Calculated properties

| Compound | Space group | System | Theory | Remark | Result | experiment |
|---|---|---|---|---|---|---|
| intermetallic NbNiPt2 | I4/mmm, no. 139 | - | r2SCAN+rVV10 | - | ρ_calc 15.63 g/cc; energy relative to competing phases 21 meV atom⁻¹; E_coh per atom 6.61 eV atom⁻¹; N(EF) 0.43 per eV per atom | - |
| Zr7WNi8As8 (zirconium tungsten nickel arsenide) | Pm, no. 6 | - | r²SCAN | - | ρ_calc 8.70 g/cc; E_coh per atom 5.33 eV atom⁻¹; N(EF) 0.45 per eV per atom | - |
| hexagonal InGaO3 | P63/mmc | - | r²SCAN | - | ρ_calc 6.71 g/cc; energy relative to competing phases -2 meV atom⁻¹; E_coh per atom 4.72 eV atom⁻¹ | - |
| SrSiF6 | R-3 | - | r²SCAN | - | ρ_calc 4.12 g/cc; energy relative to competing phases -107 meV atom⁻¹ | - |
| Ca5Al2Si2N8 | Pbcn, no. 60 | - | the study of doping limits (r2SCAN, against HSE06's band edges) | - | n-type Fermi-level pinning position below the conduction band edge 1.25 eV; p-type doping limit relative to the valence band maximum 0.99 eV | - |
| PbZr2N2 (lead zirconium nitride) | P4/nmm, no. 129 | - | r²SCAN | - | atomic volume 16.1 Å³ per atom | - |
| NiRhTaTe2 (nickel rhodium tantalum telluride) | Pnma, no. 62 | - | r²SCAN | - | magnetic moment 0.00 μ_B/atom | - |
| digallium tritelluride | Imm2, no. 44 | - | r²SCAN | - | atomic volume 32.3 Å³ per atom | - |
| GaAl4Cr2V5O18 | P-1, no. 2 | - | r2SCANh | - | computed band gap 1.81 eV | - |
| manganese arsenide | Fm-3m, no. 225 | - | r²SCAN | - | shear modulus G 42.8 GPa; Young's modulus 109 GPa | - |
| intermetallic Co3NiPt5 | I4mm, no. 107 | - | r²SCAN | - | computed band gap 0.00 eV | - |
| intermetallic SrAl3 | P6_3/mmc, no. 194 | N(i) | r²SCAN | - | excess volume of the cell with one added N atom over the pristine cell 1.7 Å3; net cell magnetic moment change ΔM for one added N atom 0.00 Bohr magnetons | - |
| BaCu2TiS4 (barium copper titanium sulfide) | Pbcm, no. 57 | - | r2SCAN+rVV10 | - | formation enthalpy -1.37 eV atom⁻¹ | - |
| Ni3ZnAlSi5 (nickel zinc aluminum silicide) | P3m1, no. 156 | - | r²SCAN | - | ρ_calc 4.83 g/cc; energy relative to competing phases 208 meV atom⁻¹; E_coh per atom 4.42 eV atom⁻¹; N(EF) 0.24 per eV per atom | - |
| BeAl4As4Te | Imm2, no. 44 | - | r²SCAN | - | compression modulus 72 GPa | - |
| In8Ga3N11 (indium gallium nitride) | P2_1, no. 4 | - | DD-RSH-CAM with spin-orbit coupling | - | computed band gap 1.20 eV | - |
| Ba4AgMo5O20 (barium silver molybdenum oxide) | P-1, no. 2 | - | r2SCANh | - | formation enthalpy -2.44 eV atom⁻¹ | - |
| Ba24InSb7(BO3)8 | P-3m1, no. 164 | - | r²SCAN | - | ρ_calc 4.92 g/cc; energy relative to competing phases 11 meV atom⁻¹; E_coh per atom 5.41 eV atom⁻¹ | - |
| Pt5Ga3 | Pbam | (041) surface | r²SCAN | - | surface energy σ 1.21 J/m^2 | - |
| ThSi2N4 | Pnma, no. 62 | - | HSE | - | computed Eg^dir 1.62 eV | - |
| Ti2InN | P63/mmc | - | r²SCAN | - | compression modulus 150 GPa | - |
| Pa3Si (protactinium silicide) | I4/mmm, no. 139 | - | r²SCAN | - | ρ_calc 13.79 g/cc; E_coh per atom 6.25 eV atom⁻¹; N(EF) 1.60 per eV per atom | - |
| Zr2GaSi3 | Pmma | (111) surface | r²SCAN | - | work function φ 4.01 eV | - |
| Mn2AlSi2 (manganese aluminum silicide) | C2/m, no. 12 | - | r²SCAN | - | atomic volume 14.4 Å³ per atom | - |
| SnSiSe4 | I-4, no. 82 | - | r2SCAN+rVV10 | - | ρ_calc 4.52 g/cc; energy relative to competing phases 22 meV atom⁻¹; E_coh per atom 3.62 eV atom⁻¹ | - |
| KTiW6Si14N28 | P-6, no. 174 | - | r2SCAN+rVV10 | - | ρ_calc 5.42 g/cc; energy relative to competing phases 22 meV atom⁻¹; E_coh per atom 6.35 eV atom⁻¹; N(EF) 0.10 per eV per atom | - |
| Ba2OTe | P4/nmm, no. 129 | - | HSE | - | computed band gap 2.64 eV | optical gap = 3.0 eV (approximate value) |
| BaAl2C2 (barium aluminum carbide) | I4/mcm, no. 140 | (001) facet | r²SCAN | may be polar | surface energy σ 0.99 J/m^2 | - |
| intermetallic TiPtGa | P6_3/mmc, no. 194 | - | GGA-PBEsol | - | ρ_calc 11.60 g/cc; N(EF) 0.56 per eV per atom | - |
| BaAl5Si2 | P4/mmm | - | GGA-PBEsol | - | formation enthalpy -0.10 eV atom⁻¹ | - |
| OsAs2Se | P2_1/c, no. 14 | - | GGA-PBEsol | - | shear modulus G 87 GPa; Young's modulus 214 GPa | - |
| Sc2Te2Se | C2/c | - | r2SCAN+rVV10 | - | atomic volume 28.1 Å³ per atom | - |